CaBi₂TiO₆ [R3, #146], under 6 GPa pressure by r2SCAN -> lowest zone-center optical phonon frequency (negative if imaginary) 90.32 1/cm, ⟨ε∞⟩ 5.899, mean long-wavelength refractive index 2.429, signed birefringence (nε − nω) -0.134
Sn₄HfS₄Se₆ [P3m1, #156] by PET-OMAD-S+D3(BJ) (machine-learned potential) -> single-crystal elastic constant C44 15.40 GPa, νH 0.263
CsRbAgCl₇ [I4̄m2, #119] by PET-MAD-S 1.6+D3(BJ) (machine-learned potential) -> ΔEf -1.20 eV/atom
Sb₂Se₂ICl [C2/m, #12] by BEEF-vdW -> me* 0.32 mₑ
RhPtCuAl [Pmmm, #47] by r2SCAN (remark: without LO-TO splitting) -> highest optical phonon frequency at Γ 288 1/cm
TaNbAl4 [F-43m] by WC -> ΔEf -0.21 eV/atom
H₄NiO₂Br₂ [C2/m, #12] by PBEsol+DMFT -> maximum PM-phase persistent d-shell moment 1.857 Bohr magnetons, largest instantaneous d-electron local moment 1.896 Bohr magnetons
CuNiSn₄ [R3̄m, #166] by revTPSS -> density of electronic states g(E) within roughly 0.2 eV on either side of the Fermi level 0.369 states/eV per atom
CoPdZn₁₀ [C2/m, #12] by vdW-DF-cx -> calculated bandgap 0.00 eV
ZrNb₂Al [P4/mmm, #123] by PBEsol (remark: without LO-TO splitting) -> highest optical phonon frequency at Γ 306 1/cm
TbSF [P4/nmm, #129] by PBEsol -> a-axis lattice constant 3.754 angstrom, c-axis lattice parameter 6.811 angstrom, density 7.267 g/cc, mean nearest-neighbour distance 2.557 angstrom; vs experimental value: a = 3.81, c = 6.84 Å (PbFCl type, X-ray powder diffraction), density = 7.04 g/cm³ (tetragonal PbFCl type, X-ray density)
Al5P3BiSb [R3m] by HSE06 -> calculated direct band gap 0.560 eV